Simulation summary

We ran HSE on Be3GaLiS5 [P1, No. 1] and found that its calculated energy band gap is 4.2 eV.